| crystal | symmetry | case | theory | result |
|---|---|---|---|---|
| ScAlAs2 | R-3m, No. 166 | - | DFT-PBE | formation enthalpy -0.71 eV per atom |
| anti-CdI2-type Ti2O(10-10) | P-3m1, No. 164 | 5.2 Å film | PET-OMat-S (machine-learned potential) | surface energy γ 2.11 J/m^2 |
| karrooite (MgTi2O5) | Cmcm | (010) surface, 9.8 Å film | DFT-HSE06 | ionization potential 8.74 eV |
| MgTiO3(001) | C2/m, No. 12 | 19.1 Å film | SevenNet-l3i5+D3(BJ) (machine-learned potential) | surface energy γ 0.97 J/m^2 |
| ordered Sn0.25Si0.75 | R3m, No. 160 | neutral tin monovacancy, 28-atom cell, Si-rich | DFT-PBEsol | ΔE_f 2.81 eV |
| B2 CuZn | - | - | optB88-vdW | density of states within about 0.2 eV of the Fermi energy 0.244 states/eV per atom; mean Fermi velocity ⟨v_F⟩ 13.80 10⁵ m/s |
| NiAs-type TiS(10-10) | - | 8.3 Å film | DFT-PBE | E_vac − E_F 3.91 eV |
| ilmenite-type LiNbO3 | R-3, No. 148 | neutral hydrogen at an interstitial site, 40-atom cell | DFT-PBE | net magnetic moment of the simulation cell (spin only) 1 μ_B; largest single-site spin moment (m_max) 0.515 μ_B |
| tetradymite-type Sb2SeTe2 | R-3m, No. 166 | two-dimensional structure, 3 layers | r²SCAN+D4 | ionization potential 4.66 eV |
| SnGe2N4 | Imma, No. 74 | neutral tin-on-germanium antisite defect (6-fold site), 28-atom cell | DFT-PBE | average outward displacement of the defect's nearest neighbors 0.097 Å; largest displacement of a host atom 0.116 Å |
| PdBiSb(001) | P-1, No. 2 | 19.0 Å film | PET-OMat-S (machine-learned potential) | surface energy γ 0.26 J/m^2 |
| CdSb | Pbca | (010) surface, 4.1 Å film | vdW-DF-cx | surface energy γ 0.46 J/m^2 |
| Zr2IrAuSn2 | R3m | (11-20) surface, 4.5 Å film | DFT-PBEsol | surface energy γ 1.68 J/m^2 |
| ordered Mg0.375Zn0.625O | Pm, No. 6 | nitrogen-for-oxygen substitution (site 2 of 8), 1 in 16 | DFT-PBEsol | net magnetic moment of the simulation cell (spin only) 0.997 μ_B; largest single-site spin moment (m_max) 0.313 μ_B |
| KBiS2 | R-3m | (10-10) surface, 7.2 Å film | DFT-r2SCAN | avg. NN distance r_NN 2.679 Å; film thickness t from the outermost nuclear positions 6.799 Å; separation of the closest pair of atoms 2.422 Å |
| BaSr3Si4N8 | Cm, No. 8 | - | PET-MAD-S 1.6 (machine-learned potential) | highest Γ-point phonon frequency of the simulation cell 1080 cm^-1; BaSiN2–SrSiN2 mixing energy (Cmce endmembers as reference) 10.22 meV per atom |